- hexagonal WC, conduction-band electrons: r²SCAN + spin-orbit coupling (remark: The undoped crystal's own electrons and holes change the coefficient by 10 μV/K or more up to 10²¹ per cm³ at 300 K, up to 10²¹ at 600 K and up to 10²¹ at 900 K, and the second set's often at heavier doping and lower temperature too. Those values, of which some even have their sign reversed, hang on the overlap, and on giving electrons and holes the same relaxation time. r2SCAN can close a real gap. HSE06 gives these bands no gap) Seebeck coefficient at 300 K (doping 1e+18 per cm³) 12 μV/K, Seebeck coefficient at 300 K (doping 1e+19 per cm³) 12 μV/K, Seebeck coefficient at 300 K (doping 1e+20 per cm³) 12 μV/K, Seebeck coefficient at 300 K (doping 1e+21 per cm³) 9 μV/K
- Pt2CuIn in P4/mmm, no. 123, conduction-band electrons: r²SCAN + spin-orbit coupling (remark: The undoped crystal's own electrons and holes change the coefficient by 10 μV/K or more up to 10²¹ per cm³ at 300 K, up to 10²¹ at 600 K and up to 10²¹ at 900 K, and the second set's often at heavier doping and lower temperature too. Those values, of which some even have their sign reversed, hang on the overlap, and on giving electrons and holes the same relaxation time) Seebeck coefficient at 300 K (doping 1e+18 per cm³) 1 μV/K, Seebeck coefficient at 300 K (doping 1e+19 per cm³) 1 μV/K, Seebeck coefficient at 300 K (doping 1e+20 per cm³) 1 μV/K, Seebeck coefficient at 300 K (doping 1e+21 per cm³) 0 μV/K